Simulation summary

| Formula | Space group | Method | Result |
|---|---|---|---|
| Pt2Cu5Au2 | C2/m, No. 12 | DFT-r2SCAN | (ρλ)_max (worst transport axis) 13.9 ×10⁻¹⁶ Ω m² |
| La2Pd2Pt6Sb | Amm2, No. 38 | DFT-r2SCAN | elastic tensor component C11 241 GPa; elastic tensor component C12 80.7 GPa; elastic tensor component C13 137 GPa; elastic tensor component C22 186 GPa; elastic tensor component C23 118 GPa; elastic tensor component C33 214 GPa |